| compound | symmetry | case | method | electron affinity [eV] |
|---|---|---|---|---|
| Zn3SSe2(11-20) surface | P3m1 | film thickness 8.0 Å | DFT-PBE | 3.83 |